Computed values

formula; symmetry; case; method; remark; result
CH3CH(CH2)CH3* dissociation to CH3C(CH2)CH3* + H* over N-precovered (8.2 nm⁻²), Al-terminated θ-CuAl2(001); -; slab area 1.46 × 10⁻¹⁴ cm² per cell; r2SCAN+rVV10//rev-vdW-DF2; "not checked against measurements; the surface itself rearranges; the layer rearranges into a higher form than its reference, and a lower one may exist; the layer rearranges into a lower form than its reference; the layer has a lower arrangement that the search missed; the search may have missed a lower arrangement of the layer; may include a further rebuilding of the surface"; energy of reaction with all species adsorbed separately -0.16 eV
gallium(III) arsenide; -; Pd on the Ga site (Pd(Ga)), spin magnetic moments of 2 and 3 μB in charge states +1 and 0, respectively; DFT-r2SCAN; "the spin is unsure; such barriers missed their lab check, and real ones can be far lower"; Marcus barrier for valence-band hole capture by the 0 charge state 0.00 eV
cubic OsAl; Pm-3m, No. 221; Ta on the Al site (Ta(Al)); optB86b-vdW on r2SCAN geometries; not checked against measurements; defect formation energy of dissolved Ta, chemical potentials fixed by bulk Ta and bulk Al -0.63 eV
cubic Ga7AlAs8; F-43m, No. 216; Rh on the Ga site (Rh(Ga)), atomically ordered alloy, substitution at the 4a Wyckoff site, 4 neighbouring As atoms, average site–As distance 2.46 Å, atoms exchanged with the pure elements; DFT-HSE06; "a hybrid suits this metal reservoir poorly; not checked against measurements"; "defect formation energy E^f for a mid-gap Fermi level 1.84 eV; most stable charge state with the Fermi level at midgap 0.00 e; formation energy (charge +1, Fermi level at VBM) 1.30 eV; formation energy (charge 0, Fermi level at VBM) 1.84 eV; formation energy (charge -1, Fermi level at VBM) 2.65 eV; formation energy (charge -2, Fermi level at VBM) 4.04 eV"
a-SiO2 with 4.1 surface OH sites per nm²; -; "band of the Si-O stretch of O bonded to Hf and Si (mixed with the Si-O stretch of OH bonded to Si; antisymmetric Hf-O stretch of O bonded to Hf and Si; the lower in wavenumber of 2 such; one mode per cell) at the reacting site after the step O-H* + O-HfCl3* → (O)2HfCl2* + HCl (earlier: HfCl4 binds at O-H and loses Cl as HCl), computational cell 1.5 nm² in area"; r2SCAN+rVV10; "such values missed their lab check in r2SCAN+rVV10; one small patch, and a learned potential made the glass; the product may have lower forms"; harmonic vibrational frequency 987 cm^-1
bare AlN(10-10); -; "surface N atom (bonded to 3 Al, and to Ga of the adsorbate; level with the adsorbate-free surface's top heavy atom) beside intact adsorbed GaEt3, coverage 1.08 per nm²"; HSE06 ΔSCF on r2SCAN+rVV10 geometries; "its lab check passed, but had no case like this; at best metastable, as a reacted form is lower"; "N 1s binding energy (referenced to the vacuum level of the adsorbate-free surface, calibrated to one measured line) 401.06 eV; N 1s BE shift from the substrate signal -0.06 eV"
elementary step CH3NC(CH3)NCH2* → CH3NC(CH3)N* + CH2* over (Ni,Si)-terminated NiSi(010) indexed with b < a < c; -; -; r2SCAN+rVV10//rev-vdW-DF2; the same calculation in rev-vdW-DF2 missed its lab check; "forward barrier Ea,fwd, referenced to the adsorbed reactant 1.43 eV; ETS − E(gas-phase reactant) -2.95 eV"
pristine Co(0001); -; ordered monolayer of the sulfonic acid C10H5F17O3S (R-SO3H → RSO3* + ½ H2, R = 1H,1H,2H,2H-perfluorodecyl); BEEF-vdW on rev-vdW-DF2 geometries; this kind of calculation missed its lab check; most favourable monolayer density in terms of energy per molecule (of 2.72, 3.17 and 3.81) 2.72 molecules/nm²
a-Ta2O5; -; reaction Ta-O + HBr → Ta-Br + H-O of one molecule with one Ta-O bond, one bond chosen as representative, 1.9 Å long, coordination 6 O at the attacked Ta and 3 Ta at the leaving O, angles to the bond at that O 125° and 140°; PBE0-D3(BJ) on r2SCAN+rVV10 geometries; a learned potential made the glass; calculated Eg(Γ) before the molecule arrives 5.52 eV
zinc telluride; -; P on the Zn site (P(Zn)), defect charge +1, concentration 1e20 cm⁻³, carrier-phonon scattering not included; HSE06 (partly with r2SCAN force constants) + T-matrix and Boltzmann transport; "the same calculation in r2SCAN missed its lab check on dopants that give free carriers; the defect's scattering is probably a little low; from a small supercell, whose images affect the defect strongly"; "mean phonon-defect scattering rate τ⁻¹ at 0.5 THz from the force-constant perturbation VK alone 3.3 ns⁻¹; mean phonon-defect scattering rate τ⁻¹ at 1 THz from the force-constant perturbation VK alone 220 ns⁻¹; mean phonon-defect scattering rate τ⁻¹ at 1.5 THz from the force-constant perturbation VK alone 64 ns⁻¹; mean phonon-defect scattering rate τ⁻¹ at 2 THz from the force-constant perturbation VK alone 42 ns⁻¹"
amorphous In-Zn oxide (In:Zn = 1:3); -; "O atom (bonded to 1 In and 3 Zn; 3.34 Å from the defect) at an O vacancy holding two H (charge 0; as two H on metals; the missing O was bonded to 4 Zn; nearest metals Zn at 1.7 Å, Zn at 2.0 Å, Zn at 2.5 Å, Zn at 3.1 Å and Zn at 3.4 Å)"; DFT-r2SCAN; "such values missed their lab check; a learned potential made the glass; includes a lasting rearrangement of the glass"; "C_Q (e²qQ/h) of ¹⁷O 3.22 MHz; quadrupolar asymmetry parameter ηQ 0.56"
originally bare monoclinic HfO2(-111) on which O has been replaced by 2 Cl at 0.8 per nm²; -; recoil ejection of Hf from the surface, kick along the outward normal to the Hf atom, which has 5 Hf-O and 2 Hf-Cl bonds to the surface and lies 1.77 Å below the highest atom, 1.31 nm² cell at 0 K, one trajectory after a recoil of 25.53 eV, the departing fragment being the kicked atoms with any ligands that hung on them, less any that have broken away; r2SCAN molecular dynamics; -; "force opposing the fragment's departure at 9.94 fs 6.27 eV/Å; force opposing the fragment's departure at 21 fs 8.58 eV/Å; force opposing the fragment's departure at 33.33 fs 7.63 eV/Å; force opposing the fragment's departure at 44.9 fs 7.66 eV/Å; force opposing the fragment's departure at 61.12 fs 8.59 eV/Å; force opposing the fragment's departure at 80.46 fs 2.73 eV/Å"
amorphous indium gallium oxide with an atomic In:Ga ratio of 1:2; -; "Ga atom (bonded to 5 O; 3.84 Å from the defect) at an O vacancy (charge 0; the missing O was bonded to 3 Ga; nearest metals Ga at 1.6 Å, Ga at 2.0 Å, Ga at 2.1 Å, In at 3.3 Å and Ga at 3.4 Å)"; DFT-r2SCAN; "such values missed their lab check; a learned potential made the glass; includes a lasting rearrangement of the glass"; "C_Q (e²qQ/h) of ⁷¹Ga -9.0 MHz; quadrupolar asymmetry parameter ηQ 0.37"
O_i in the interfacial region of HfO2 on Si(001); -; 0.9 Å into the Si from interface 2, the lower (001) face of Si against HfO2, bonded to 2 Si at charge 0, bonded to 2 Si at charge -2, Fermi level at the VBM of Si, against O2 molecules; DFT-HSE06; "one site in one model; its rebonding leaves an atom further out short of a bond; not checked against measurements"; E^f (q = -1) 0.04 eV
rutile germania; -; Ag on the Ge site (Ag(Ge)), charge -1, spin 1, about D2h symmetry, nucleus: Ge with 6 O at 1.84 to 1.92 Å, 3.44 Å from the atom with the most spin, mean of 4 alike; DFT-HSE06; the isotropic part lacks core polarization; "⁷³Ge hyperfine principal value A1 (ordered by increasing magnitude) 0.23 MHz; ⁷³Ge A-tensor principal component (second largest in magnitude) 0.55 MHz; principal component of A(⁷³Ge) with the largest absolute value 0.63 MHz"
gas-phase dissociation Y(OH)(OiPr)2 → Y(OH)(OiPr) + OiPr; -; -; B2GP-PLYP-D3(BJ)//ωB97X-D3(BJ); not checked against measurements; bond dissociation energy at 0 K 4.85 eV
pristine Al(111); -; ordered monolayer of the alcohol C18H38O (R-OH → RO* + ½ H2, R = octadecyl); rev-vdW-DF2; "not checked against measurements; a thicker slab binds a little more weakly; a small difference, which magnifies errors"; "reaction energy per additional molecule as coverage goes from 3.63 to 4.15 nm⁻² (negative if favourable) -2.7 eV; reaction energy per additional molecule as coverage goes from 4.15 to 4.84 nm⁻² (negative if favourable) -2.0 eV"
(OH + H)/Si(100)-(2×1) (one pair per dimer, all OH on one side of the row); -; "N atom (in C16H41HfN4; bonded to H, 2 C and Hf) of reacted Hf(NEt2)4 (turned into C16H41HfN4 (with H from the slab, on O)), adsorbed at an areal density of 0.42/nm²"; PBEsol ΔSCF on r2SCAN+rVV10 geometries; "its lab check passed, but had no case like this; the surface is metastable, as it has a lower form; other products may be lower"; N 1s binding energy (referenced to the vacuum level of the adsorbate-free surface, calibrated to one measured line) 404.15 eV
initially clean Ge(100)-p(2×2) with buckled dimers after adsorption of 12.5 N atoms per nm²; -; periodic surface cell, 1.28 nm² in area; r2SCAN+rVV10; "a rebuilt layer, which a real surface needn't reach; from a provisional projection"; "baseline mean ICOHP per surviving Ge–Ge back bond, prior to modification, surface Ge that goes on to bond 2 added N -5.02 eV; back-bond strength as mean ICOHP after modification, intact Ge–Ge bonds of surface Ge bonded to 2 added N -5.04 eV"
gallium(III) nitride; -; Sc–vacancy defect pair (Sc(Ga)–Vac(Ga)), charge 0, spin 3/2, about Cs symmetry, nucleus: Ga with 4 N at 1.93 to 1.95 Å, 3.89 Å from the atom with the most spin; PBEsol on HSE06 geometries; the isotropic part lacks core polarization; "⁶⁹Ga isotropic hyperfine coupling -27.2 MHz; axial hyperfine coupling constant b of ⁶⁹Ga (with A∥ = a + 2b) 1.17 MHz"
amorphous indium zinc oxide with an atomic In:Zn ratio of 1:2; -; "Zn atom (bonded to 4 O; 3.94 Å from the defect) at an O vacancy holding two H (charge 0; as two H on metals; the missing O was bonded to 2 In and 1 Zn; nearest metals Zn at 1.8 Å, In at 1.9 Å, In at 2.4 Å, In at 3.1 Å and Zn at 3.6 Å)"; HSE06 on r2SCAN geometries; "such values missed their lab check; a learned potential made the glass; the sign means little, as η is near 1"; nuclear quadrupole coupling constant C_Q of ⁶⁷Zn -26.2 MHz
monoclinic zirconium dioxide; -; Ir on the Zr site (Ir(Zr)), charge -2, spin 1/2, about C1 symmetry, nucleus: Zr with 7 O at 2.03 to 2.29 Å, 3.81 Å from the atom with the most spin; DFT-HSE06; "hardly checked against measurements for such a metal; this charge is never the stable one; the isotropic part is numerically unsure by about 3 MHz; the isotropic part lacks core polarization"; "smallest-magnitude principal value of the ⁹¹Zr hyperfine tensor 3.11 MHz; intermediate-magnitude principal value of the ⁹¹Zr hyperfine tensor 4.33 MHz; largest-magnitude principal value of the ⁹¹Zr hyperfine tensor 4.65 MHz"
Ga-doped Si3Ge (P-4m2, 1.56% of Ge sites substituted, 1.9×10²⁰ cm⁻³); -; ordered alloy, neutral dopants in a periodic supercell, undoped r2SCAN lattice parameters, without SOC; TASK on r2SCAN geometries; not checked against measurements; "Γ→Z conduction valley energy at fraction 0.33 relative to the conduction band edge (undoped host) 0.254 eV; Δ(E_valley − E_CBM) on doping for the conduction valley at fraction 0.33 from Γ toward Z -0.003 eV"
tetragonal zirconium trialuminide; I4/mmm, No. 139; self-supporting film (orientation (101), thickness 0.44 nm), D0₂₃, 9 atomic layers, symmetric Al termination, cleaved 0.49 Å above the next Al plane; DFT-r2SCAN; "the relaxation wasn't fully converged; magnetic here, unlike the bulk, perhaps spuriously; functionals differ widely on its moments"; electronic density of states at the Fermi energy, N(EF) 0.614 states/(eV atom)